DFT (PBEsol) predicts that isolated Al(ads) at step B (triangular microfacet) of Hf(0001) has a distance to the nearest Hf atom (at the step's foot) of 2.79 Å and a magnitude of its Hirshfeld spin moment (at the step's foot) of 0.00 μB.